Calculated properties

Cd2SnSiAs4 in I-42m, No. 121 / r2SCAN+D3(BJ)+SOC / average DOS within approximately ±0.4 eV of the Fermi level: 0.113 states/eV per atom
Rb2NaCrF6 in Fm-3m, Cs substituting for Rb, 1 in 6 / r2SCAN0 / calculated largest energy gap near the Fermi level: 7.513 eV / calculated energy gap between occupied and unoccupied states: 7.513 eV / M_tot per cell: 9 μ_B / max. atomic spin moment ms: 2.599 μ_B
ordered Hf0.5Zr0.5N in P-6m2, No. 187 / DFT-HSE06 / average DOS within approximately ±0.4 eV of the Fermi level: 0.204 states/eV per atom
SrTlO2Br in P2_1/m, No. 11 / DFT-HSE06 / lattice parameter a: 6.918 Å / b-axis length: 4.415 Å / lattice parameter c: 8.207 Å / mass per unit volume: 5.371 g cm⁻³ / average nearest-neighbour interatomic distance: 2.294 Å / interaxial angle β in the conventional cell: 94.81 deg